First-principles data

Within MACE-MPA-0 (machine-learned potential), Au4 Si4 Y3 [Immm, no. 71] is found to have a B$_{0}$ of 99 GPa.
Within GGA-PBEsol, Cd2Pb4Sn6Te10SeS [P1] is found to have an enthalpy of formation of -0.32 eV atom⁻¹.
Neutral V$_{\mathrm{Sb}}$ (site 1 of 3) in Sb3 Sc1 Se6 [Cm, no. 8] (calculated in a cell of 30 atoms) was studied in r²SCAN+D3(BJ), where its average outward displacement of the defect's nearest neighbors equals 0.037 Å and its largest displacement magnitude among host-lattice atoms equals 0.194 Å.
Within GGA-PBEsol, neutral V$_{\mathrm{N}}$ (site 2 of 3) in C2 N3 Ta4 W1 [Cm, no. 8] (30-atom host supercell, chemical potentials taken from the elemental phases) is found to have a formation energy E$_{f}$ of 4.01 eV.
Within HSE, neutral Va$_{\mathrm{W}}$ (14-fold site) in V4 W3 [I4/mmm, no. 139] (V-rich environment, 35 atoms per supercell) (remark: doubtful: it includes the strain energy of another functional's geometry) is found to have a formation energy E$_{f}$ of 3.91 eV.
Within SevenNet-0 (machine-learned potential), In$_{\mathrm{Cd}}$ in ordered Cd$_{0.5}$Zn$_{0.5}$O [Cmmm, no. 65] (1 out of 8) is found to have a substitutional energy of -0.79 eV.
Within GGA-PBEsol, a neutral Pt-on-As antisite (site 2 of 2) in CaPtAs [P-6m2] (36-atom cell) (remark: doubtful) is found to have a density of states within about 0.4 eV of the Fermi energy of 0.464 states/eV per atom.
Within r²SCAN+SOC, Al$_{\mathrm{Pt}}$ (next to 8 Pt and 4 Zn) in Pd2 Pt5 Zn1 [I4/mmm, no. 139] (1 out of 25) is found to have a density of states within about 0.4 eV of the Fermi energy of 0.868 states/eV per atom.
a (100)-oriented Hf1 Mg2 O4 surface [C2/m, no. 12] (10.6 Å thin film) was studied in HSE, where its surface energy σ equals 0.73 J/m^2.
Neutral Cu$_{\mathrm{As}}$ (4-fold site) in As4 Ca3 Cu2 Ni2 [P-3m1, no. 164] (33-atom host supercell, chemical potentials taken from the elemental phases) was studied in GGA-PBEsol, where its formation energy E$_{f}$ equals 2.62 eV.
The (100) surface of Au3SnSb2 [I4/mmm] (6.0 Å film) was studied in GGA-PBEsol, where its surface energy σ equals 0.70 J/m^2.
Ta substituting for Zr in 1T-ZrTe2 [P-3m1] (1 in 9) was studied in rev-vdW-DF2, where its substitutional energy equals 1.91 eV.
Within MS0, ordered Al$_{2}$Se$_{0.5}$S$_{1.5}$Te [Cm, no. 8] (remark: doubtful) is found to have a m$_{e}$* of 0.55 mₑ.
Within LDA, a (100)-oriented ordered Cd$_{0.5}$Zn$_{0.5}$S surface [P-4m2, no. 115] (5.9 Å thin film) (remark: doubtful: it includes the strain energy of another functional's geometry) is found to have a surface energy σ of 0.69 J/m^2.
Within HSEsol, neutral V$_{\mathrm{Co}}$ (site 2 of 2) in Co6 Ir1 Ni1 [P-6m2, no. 187] (calculated in a cell of 24 atoms) (remark: doubtful: the run may have ended in a false, metastable or unconverged electronic or spin state) is found to have a density of states within about 0.4 eV of the Fermi energy of 0.337 states/eV per atom, a spin polarization near the Fermi level of -36.05 %, a cell spin magnetic moment of 38.91 μB and a largest local magnetic moment (spin contribution) of 2.160 μB.
A neutral Cs vacancy in Cs2MoCl4I2 [I4/mmm] (36-atom cell) was studied in r²SCAN, where its cell spin magnetic moment equals 7 μB and its largest local magnetic moment (spin contribution) equals 1.350 μB.
Within WC, K$_{\mathrm{La}}$ (next to 8 Ge and 4 Pt) in Ge3 La2 Pt1 [Pmm2, no. 25] (1 out of 8) is found to have a density of states within about 0.4 eV of the Fermi energy of 0.459 states/eV per atom.
Within r²SCAN, the (010) surface of Pt2NiCuAl6 [Cm] (6.2 Å film) is found to have a surface energy σ of 1.55 J/m^2.
a (110)-oriented Co4 Cr1 surface [I4/m, no. 87] (3.9 Å thin film) was studied in HSE, where its net magnetic moment μ equals 1.73 μB per atom.
Within r²SCAN, Ca1 Fe1 Ni1 Si2 [I-4m2, no. 119] is found to have an a of 3.884 Å, a c-axis length of 9.925 Å, a ρ of 4.676 g/cm³, an average nearest-neighbour interatomic distance of 2.424 Å and a smallest interatomic separation of 2.270 Å.
a (110)-oriented Ge2 Pd1 Y1 surface [P2$_{1}$/m, no. 11] (8.6 Å thin film) was studied in HSE, where its E$_{vac}$ − E$_{F}$ equals 4.06 eV.
Within GGA-PBEsol, a (10-10)-oriented Al3 Ni1 Y3 Zn2 surface [P-62m, no. 189] (12.0 Å thin film) is found to have a surface energy σ of 1.43 J/m^2.
Neutral Au$_{\mathrm{Rh}}$ in Au2 Rh1 Y1 [I4/mmm, no. 139] (calculated in a cell of 36 atoms) was studied in N12, where its density of states within about 0.4 eV of the Fermi energy equals 0.325 states/eV per atom.
S1 Sc4 [R-3m, no. 166] was studied in r²SCAN-L, where its density of states within about 0.2 eV of the Fermi energy equals 1.331 states/eV per atom.